DFT results

r²SCAN gives a tantalum-for-titanium substitution in B2O6SnTi (R-3, rhombohedral) (1 in 4) (remark: doubtful: the cells may differ in a second way, such as a distortion that only some of them made, so their differences needn't come from the stated change) a calculated largest energy gap near the Fermi level of 2.549 eV.
BEEF-vdW gives Au2Nb3 (I4/mmm, tetragonal) a N(E) within ~0.4 eV of EF of 0.656 states/eV per atom.
r²SCAN predicts that an indium-for-cobalt substitution (site 2 of 2) in B2Co3O6 kotoite (1 in 12) (remark: not the ground state) has a unit-cell edge length a of 4.535 Å, a lattice parameter b of 5.482 Å, a lattice parameter c of 8.477 Å, an average distance from the dopant site to its 6 nearest neighbors of 2.163 Å and a relative change in volume per atom of 1.833 %.
r²SCAN+rVV10 gives B2 RhAl (Pm-3m) a N(E) within ~0.4 eV of EF of 0.302 states/eV per atom.
r²SCAN predicts that Mn2RuSn (110) (F-43m, cubic) (8.6 Å film) (remark: doubtful) has a vacuum work function of 4.54 eV.
r²SCAN+rVV10 predicts that Cl substituting for Se in Pb4S3Se (Pmmm) (1 in 4) (remark: doubtful: it includes the strain energy of another functional's geometry) has a substitution energy E_sub of -0.21 eV.
GGA-PBEsol gives AsGa2In2Sb3 (11-20) (P3m1, trigonal) (4.4 Å film) a VBM depth below vacuum of 5.15 eV.
GGA-PBEsol predicts that BeHg3Te2S2 (Cmm2) (remark: doubtful: the cell and its end members may not have kept one structure) has an E_mix (ref. BeHg3Te4 and BeHg3S4, both P-43m) of 30.57 meV per atom.
DD-r²SCANH gives a tellurium-for-selenium substitution (site 2 of 3) in Ba6SSe5 (C2/m, monoclinic) (1 in 15) a calculated largest energy gap near the Fermi level of 3.484 eV and a calculated energy separation between the highest filled and lowest empty states of 3.484 eV.
HSE predicts that Ga2AlAs3 (F222) (remark: doubtful: it includes the strain energy of another functional's geometry) has a formation energy of -0.04 eV per atom.
PET-OMat-S (machine-learned potential) predicts that Al2AuSc3 (P4/mmm, tetragonal) has a formation energy of -0.56 eV per atom.
r²SCAN-L gives MoNb4S10 (R3m, rhombohedral) a N(E) within ~0.4 eV of EF of 0.585 states/eV per atom.